Calculated properties

DFT (r2SCAN) predicts that the Ge_As defect (site 1 of 3) in ordered AlAs0.6Sb0.4 (space group R3m) (1 in every 21 substituted) has a lattice parameter a of 4.144 Å, a cell length c of 51.24 Å, an average distance from the impurity site to the 4 nearest atoms of 2.451 Å and a relative change in mean atomic volume of -0.051 %.
DFT (LDA) gives the Ir_Co defect in Ca3ScCoO6 (space group R-3c) (1 in every 4 substituted) (remark: doubtful: it includes the strain energy of another functional's geometry) a substitutional energy of 1.73 eV.
DFT (PBEsol) gives a (010) film of Mg5CdS6 (about 11 Å thick ({110} on the underlying cubic axes), with Se for the outermost S) an average nearest-neighbor distance of 2.544 Å, a thickness between the outermost atoms of 9.796 Å and a distance from a substituted site to the nearest host atom in the film of 2.667 Å.
optB88-vdW predicts that the Sb_Bi defect in Pt5InBi (space group P4/mmm) (1 in every 4 substituted) (remark: doubtful: it includes the strain energy of another functional's geometry) has a substitutional energy of -0.75 eV.